First-principles data

At the DFT-r2SCAN level, interstitial Mg in Si2CN4 [Aea2] (remark: this charge state isn't settled) shows a distance from the Mg atom to its nearest neighbour, N (charge +2) of 2.14 Å, a distance from the Mg atom to its nearest neighbour, N (charge +1) of 2.04 Å, a distance from the Mg atom to its nearest neighbour, N (charge -1) of 2.08 Å, a distance from the Mg atom to its nearest neighbour, N (charge -2) of 2.04 Å and a distance from the Mg atom to its nearest neighbour, N (charge -4) of 2.22 Å.